DFT (r2SCAN) run on Ti2C [#141], lithium at the titanium position, site fraction 1/16 finished: electronic density of states near the Fermi level (within about 0.4 eV) = 0.569 states/eV per atom
OFR2 run on Ta4InC2P [#187] finished: electronic density of states near the Fermi level (within about 0.4 eV) = 0.374 states/eV per atom
DFT-PBEsol run on Pt5In2 [#66], neutral oxygen in an interstitial position, 28-site supercell finished: electronic density of states near the Fermi level (within about 0.4 eV) = 0.531 states/eV per atom
vdW-DF3-opt2 run on Nb2VMo [#216], hafnium at the vanadium position, site fraction 1/8 finished: electronic density of states near the Fermi level (within about 0.4 eV) = 1.217 states/eV per atom
hybrid DFT (HSE06) run on PtPd3Sb [#12], neutral vacancy on the antimony sublattice, 30-site supercell finished: electronic density of states near the Fermi level (within about 0.4 eV) = 0.475 states/eV per atom
hybrid DFT (HSE06) run on Y5SiSe5 [#12] finished: electronic density of states near the Fermi level (within about 0.4 eV) = 0.188 states/eV per atom
MVS run on δ-Pd2Al3 [#164] finished: electronic density of states near the Fermi level (within about 0.4 eV) = 0.221 states/eV per atom
HISS run on Hf3RhCo2Al3 [P31m], neutral Al vacancy, 27-atom cell finished: electronic density of states near the Fermi level (within about 0.4 eV) = 0.345 states/eV per atom